Computed values

Within hybrid DFT (HSE06), the (011) face of monoclinic Co₂MgSrF₈ [P2/m, monoclinic] (top layer a half layer of MgF₂, then F, from the bulk band edges) is found to have a CBM depth below vacuum of 2.1 eV. The (101̄0) face of rhombohedral PtPbF₆ [R3̄m, rhombohedral] (top layer F, then 2 F and PbPt, from the bulk band edges) was studied in DFT (r2SCAN), where its CBM depth below vacuum equals 6.1 eV. Within hybrid DFT (HSE06), the (110) surface of In7GaO12 [C2/c] (ending in InO2 over Ga2O2, from the bulk band edges) is found to have a CBM depth below vacuum of 4.7 eV. The (010) face of monoclinic MnGe₂F₆ [P2₁/c, monoclinic] (top layer Ge, then F, F and F, from the bulk band edges) was studied in hybrid DFT (HSE06), where its CBM depth below vacuum equals 1.7 eV.